First-principles data

Compound, Space group, System, Functional, Result, experiment
Fe2SiSe4, Pnma, "temperature: 300, grain: 50, mass of: Se, mass: 32.1", "Boltzmann equation in r2SCAN, with Se's mass set to 32.1", "r²SCAN BTE mode-averaged phonon linewidth normalized by frequency at 300 K with mass substitution on one element 2.64 %; wave-like tunneling fraction of the lattice thermal conductivity at 300 K from the Boltzmann transport equation in r2SCAN with the mass of one element altered 11.25 %; 4-phonon to total scattering rate ratio τ_4ph⁻¹/τ_tot⁻¹ for heat-carrying modes with one element's mass rescaled (phonon BTE, r2SCAN, 300 K) 5.6 %; phonon MFP at 50% κ_L accumulation at 300 K from the r2SCAN BTE with the atomic mass of one element modified 33.1 nm", -
AgCd2AlS4, No. 31, -, r2SCAN+rVV10, ΔH_f -0.8 eV atom⁻¹, -
Ge(TeO3)2, No. 14, -, r2SCAN, κ_lat along the a axis at 300 K from the phonon Boltzmann equation in r2SCAN 11.19 W/m·K; b-axis lattice thermal conductivity at 300 K from the Boltzmann transport equation with r2SCAN 4.55 W/m·K; lattice thermal conductivity κ_L in the c direction at 300 K from the phonon BTE with the r2SCAN functional 7.32 W/m·K; cutoff MFP giving half of the total lattice thermal conductivity at 300 K by the BTE with the r2SCAN meta-GGA 59.4 nm; mean κ_lat at 300 K with no phonon–isotope scattering (r2SCAN phonon BTE) 7.45 W/m·K; four-phonon scattering fraction for heat-carrying modes at 300 K from the Boltzmann transport equation with r2SCAN 6.3 %, -
Zn4Te3Se, P-43m, -, HSE06, theoretical band gap E_g 2.0 eV, -
Mg3In2S6, R3, -, r2SCAN+rVV10, density 3.07 g/cm³; E_hull (compound itself excluded from the hull) 78 meV/atom; cohesive energy 3.87 eV atom⁻¹, -
Cu2CdSnTe3Se, No. 8, -, r2SCAN+rVV10, net magnetization 0.0 Bohr magnetons per atom, -
YTeS, No. 63, -, r2SCAN+rVV10, net magnetization 0.0 Bohr magnetons per atom, -
strontium thioaluminate (SrAl2S4), No. 66, -, r2SCAN, net magnetization 0.0 Bohr magnetons per atom, -
Ag2CuFeO4, No. 12, -, r2SCAN+U, theoretical band gap E_g 0.0 eV, -
Ni2(TeO3)Cl2, No. 11, -, r2SCAN+U+rVV10, average volume per atom 16 Å³/atom, -
Mg2VWO6, No. 1, -, "HSE06, on the structure from r2SCAN+U+rVV10", ε_∞ 5.20, -
germanium(IV) selenide (GeSe2), No. 43, -, r2SCAN+rVV10, ΔH_f -0.3 eV atom⁻¹, GeSe2 (phase not stated): formation enthalpy = -93.2 kJ/mol (298.15 K)
FeTi2O5, Cmcm, -, "HSE06, on the structure from r2SCAN+U", optical dielectric constant ε_∞ calculated with HSE06 5.06, -
TiSn4O10, No. 113, (110) surface, r2SCAN+rVV10, surface energy per unit area 1.4 J/m², -
Pd6BeSb2, No. 189, -, r2SCAN, ΔH_f -0.5 eV atom⁻¹, -
BaCu3Ge2, P6/mmm, -, r2SCAN, ΔH_f -0.1 eV atom⁻¹, -
GaTe, R3m, -, r2SCAN+D4, r2SCAN Boltzmann-transport lattice thermal conductivity κ_l along the best-conducting direction at 300 K 18.40 W/m·K, -
GaAl2N3, Cm, -, r2SCANh, static ε_r 8, -
thallium manganese trichloride (TlMnCl3), No. 62, (101) surface, r2SCAN, surface energy per unit area 0.2 J/m², -
zinc monosulfide (ZnS), No. 216, "temperature: 300, grain: 20, mass of: S, mass: 65.4", "Boltzmann equation in PET-MAD, on a structure that the potential relaxed and DFT didn't, with S's mass set to 65.4", mean phonon thermal conductivity for 20 nm grains at 300 K from the Boltzmann transport equation with a machine-learned interatomic potential and a modified mass for one atomic species 5.43 W/m·K, -
Hg3GeO4, No. 1, -, r2SCAN+rVV10, maximum acousto-optic figure of merit M_2 for longitudinal waves 334.72 10⁻¹⁵ s³/kg; max. Brillouin FOM (n⁷p²/ρv) 1902.1 10⁻⁹ m² s/kg; pressure dependence of the mean index of refraction d⟨n⟩/dP 58.19 10⁻³ per GPa, -
CrB-type yttrium monosilicide, -, -, r2SCAN+rVV10, ΔH_f -0.9 eV atom⁻¹, formation enthalpy = -135 kJ/mol (298 K)
Sc2CI2, No. 166, -, r2SCAN+D4, ΔH_f -1.1 eV atom⁻¹, -
calcium metagermanate (CaGeO3), No. 15, -, r2SCAN, ΔH_f -2.5 eV atom⁻¹, "CaGeO3 (triclinic, P-1): formation enthalpy = -2.6642 eV/atom (298 K)"